Simulation summary

| formula | space group | method | result |
|---|---|---|---|
| PdMg$_5$Y | #63 | r2SCAN | absorptive part of the interband relative permittivity at 3 eV 6.3; absorptive part of the interband relative permittivity at 5 eV 2.8 |
| Zn$_{16}$AuHf$_2$ | #160 | r2SCAN | absorptive part of the interband relative permittivity at 0.5 eV 73; absorptive part of the interband relative permittivity at 0.75 eV 53; absorptive part of the interband relative permittivity at 1 eV 38; absorptive part of the interband relative permittivity at 1.25 eV 29; absorptive part of the interband relative permittivity at 1.5 eV 25; absorptive part of the interband relative permittivity at 2 eV 27 |
| In$_4$Pd$_3$Ir | #123 | r2SCAN | absorptive part of the interband relative permittivity at 0.5 eV 44; absorptive part of the interband relative permittivity at 0.75 eV 29; absorptive part of the interband relative permittivity at 1 eV 17; absorptive part of the interband relative permittivity at 1.25 eV 11; absorptive part of the interband relative permittivity at 1.5 eV 7.5; absorptive part of the interband relative permittivity at 2 eV 9.4 |
| Zn$_3$Cu$_8$Sr$_3$ | #71 | r2SCAN | absorptive part of the interband relative permittivity at 3 eV 5.6; absorptive part of the interband relative permittivity at 5 eV 4.0 |
| AgY$_2$Ge | #38 | r2SCAN | absorptive part of the interband relative permittivity at 3 eV 8.6; absorptive part of the interband relative permittivity at 5 eV 11 |
| In$_6$Sc$_5$Ca | #71 | r2SCAN | absorptive part of the interband relative permittivity at 3 eV 14; absorptive part of the interband relative permittivity at 5 eV 8.7 |
| NiCoMnSi | #216 | r2SCAN | absorptive part of the interband relative permittivity at 0.5 eV 3.7; absorptive part of the interband relative permittivity at 0.75 eV 0.76; absorptive part of the interband relative permittivity at 1 eV 0.55; absorptive part of the interband relative permittivity at 1.25 eV 2.0; absorptive part of the interband relative permittivity at 1.5 eV 3.3; absorptive part of the interband relative permittivity at 2 eV 12 |
| AuPd$_4$Mg$_2$Te | #166 | r2SCAN | absorptive part of the interband relative permittivity at 3 eV 11; absorptive part of the interband relative permittivity at 5 eV 5.5 |
| YAuGa6 | P4/mmm | r2SCAN | absorptive part of the interband relative permittivity at 0.5 eV 149; absorptive part of the interband relative permittivity at 0.75 eV 86; absorptive part of the interband relative permittivity at 1 eV 45; absorptive part of the interband relative permittivity at 1.25 eV 32; absorptive part of the interband relative permittivity at 1.5 eV 30; absorptive part of the interband relative permittivity at 2 eV 27 |
| SrCaMg2Si2 | P-3m1 | r2SCAN | absorptive part of the interband relative permittivity at 0.5 eV 0.28; absorptive part of the interband relative permittivity at 0.75 eV 1.5; absorptive part of the interband relative permittivity at 1 eV 3.4; absorptive part of the interband relative permittivity at 1.25 eV 3.9; absorptive part of the interband relative permittivity at 1.5 eV 8.4; absorptive part of the interband relative permittivity at 2 eV 26 |
| In$_2$AsSe | #123 | r2SCAN | absorptive part of the interband relative permittivity at 0.5 eV 1.9; absorptive part of the interband relative permittivity at 0.75 eV 2.5; absorptive part of the interband relative permittivity at 1 eV 2.4; absorptive part of the interband relative permittivity at 1.25 eV 3.9; absorptive part of the interband relative permittivity at 1.5 eV 6.6; absorptive part of the interband relative permittivity at 2 eV 12 |
| La4Ag2ZnAl | R-3m | r2SCAN | absorptive part of the interband relative permittivity at 3 eV 8.5; absorptive part of the interband relative permittivity at 5 eV 6.7 |
| CaLaPd2Zn2 | P-3m1 | r2SCAN | absorptive part of the interband relative permittivity at 3 eV 7.6; absorptive part of the interband relative permittivity at 5 eV 3.8 |
| GaTaZr | #129 | r2SCAN | absorptive part of the interband relative permittivity at 3 eV 15; absorptive part of the interband relative permittivity at 5 eV 9.0 |
| MgSb | #62 | r2SCAN+rVV10 | absorptive part of the interband relative permittivity at 3 eV 7.1; absorptive part of the interband relative permittivity at 5 eV 8.5 |
| Ba3Pd2Bi3 | Cmcm | r2SCAN+rVV10 | absorptive part of the interband relative permittivity at 0.5 eV 20; absorptive part of the interband relative permittivity at 0.75 eV 14; absorptive part of the interband relative permittivity at 1 eV 13; absorptive part of the interband relative permittivity at 1.25 eV 15; absorptive part of the interband relative permittivity at 1.5 eV 12; absorptive part of the interband relative permittivity at 2 eV 8.6 |
| Au2InGaTe4 | I-4 | r2SCAN+rVV10 | absorptive part of the interband relative permittivity at 0.5 eV 3.7; absorptive part of the interband relative permittivity at 0.75 eV 3.9; absorptive part of the interband relative permittivity at 1 eV 4.7; absorptive part of the interband relative permittivity at 1.25 eV 7.1; absorptive part of the interband relative permittivity at 1.5 eV 13; absorptive part of the interband relative permittivity at 2 eV 9.7 |
| Co$_2$FeLa | #166 | r2SCAN | absorptive part of the interband relative permittivity at 0.5 eV 73; absorptive part of the interband relative permittivity at 0.75 eV 45; absorptive part of the interband relative permittivity at 1 eV 32; absorptive part of the interband relative permittivity at 1.25 eV 27; absorptive part of the interband relative permittivity at 1.5 eV 25; absorptive part of the interband relative permittivity at 2 eV 21 |
| ZnAuAgCu | #119 | r2SCAN | absorptive part of the interband relative permittivity at 0.5 eV 45; absorptive part of the interband relative permittivity at 0.75 eV 21; absorptive part of the interband relative permittivity at 1 eV 7.3; absorptive part of the interband relative permittivity at 1.25 eV 3.5; absorptive part of the interband relative permittivity at 1.5 eV 2.0; absorptive part of the interband relative permittivity at 2 eV 0.92 |
| ScMnRh2 | Fm-3m | r2SCAN | absorptive part of the interband relative permittivity at 3 eV 15; absorptive part of the interband relative permittivity at 5 eV 12 |
| Al$_2$Au$_2$Ba | #139 | r2SCAN | absorptive part of the interband relative permittivity at 3 eV 9.6; absorptive part of the interband relative permittivity at 5 eV 5.1 |
| Y$_6$PTe$_3$S$_2$ | #12 | r2SCAN+rVV10 | absorptive part of the interband relative permittivity at 3 eV 4.5; absorptive part of the interband relative permittivity at 5 eV 8.3 |
| CuSc$_6$P$_2$ | #189 | r2SCAN | absorptive part of the interband relative permittivity at 0.5 eV 26; absorptive part of the interband relative permittivity at 0.75 eV 17; absorptive part of the interband relative permittivity at 1 eV 29; absorptive part of the interband relative permittivity at 1.25 eV 23; absorptive part of the interband relative permittivity at 1.5 eV 22; absorptive part of the interband relative permittivity at 2 eV 12 |
| Pb$_2$SrAs$_2$ | #166 | r2SCAN+rVV10 | absorptive part of the interband relative permittivity at 0.5 eV 1.8; absorptive part of the interband relative permittivity at 0.75 eV 1.9; absorptive part of the interband relative permittivity at 1 eV 2.3; absorptive part of the interband relative permittivity at 1.25 eV 3.3; absorptive part of the interband relative permittivity at 1.5 eV 7.0; absorptive part of the interband relative permittivity at 2 eV 9.9 |
| ZnNi$_2$P | #62 | r2SCAN | absorptive part of the interband relative permittivity at 0.5 eV 63; absorptive part of the interband relative permittivity at 0.75 eV 41; absorptive part of the interband relative permittivity at 1 eV 30; absorptive part of the interband relative permittivity at 1.25 eV 24; absorptive part of the interband relative permittivity at 1.5 eV 19; absorptive part of the interband relative permittivity at 2 eV 17 |
| Ag$_3$Mg$_{13}$ | #187 | r2SCAN | absorptive part of the interband relative permittivity at 3 eV 3.5; absorptive part of the interband relative permittivity at 5 eV 0.80 |
| InGe$_2$SbTe$_5$ | #156 | r2SCAN+rVV10 | absorptive part of the interband relative permittivity at 0.5 eV 17; absorptive part of the interband relative permittivity at 0.75 eV 35; absorptive part of the interband relative permittivity at 1 eV 28; absorptive part of the interband relative permittivity at 1.25 eV 28; absorptive part of the interband relative permittivity at 1.5 eV 23; absorptive part of the interband relative permittivity at 2 eV 33 |
| Sc$_{10}$C$_3$Sb$_4$ | #139 | r2SCAN | absorptive part of the interband relative permittivity at 0.5 eV 45; absorptive part of the interband relative permittivity at 0.75 eV 19; absorptive part of the interband relative permittivity at 1 eV 26; absorptive part of the interband relative permittivity at 1.25 eV 19; absorptive part of the interband relative permittivity at 1.5 eV 12; absorptive part of the interband relative permittivity at 2 eV 6.7 |
| C15 Cr$_2$Nb | #227 | r2SCAN | absorptive part of the interband relative permittivity at 0.5 eV 55; absorptive part of the interband relative permittivity at 0.75 eV 33; absorptive part of the interband relative permittivity at 1 eV 31; absorptive part of the interband relative permittivity at 1.25 eV 36; absorptive part of the interband relative permittivity at 1.5 eV 39; absorptive part of the interband relative permittivity at 2 eV 47 |
| Mg3Rh4Ga | P4/mmm | r2SCAN | absorptive part of the interband relative permittivity at 3 eV 10; absorptive part of the interband relative permittivity at 5 eV 4.9 |
| Y3ScSb4 | Cmmm | r2SCAN+rVV10 | absorptive part of the interband relative permittivity at 0.5 eV 3.1; absorptive part of the interband relative permittivity at 0.75 eV 0.68; absorptive part of the interband relative permittivity at 1 eV 11; absorptive part of the interband relative permittivity at 1.25 eV 16; absorptive part of the interband relative permittivity at 1.5 eV 15; absorptive part of the interband relative permittivity at 2 eV 13 |
| Nb2PtSe4S2 | C2/m | r2SCAN+rVV10 | absorptive part of the interband relative permittivity at 3 eV 11; absorptive part of the interband relative permittivity at 5 eV 11 |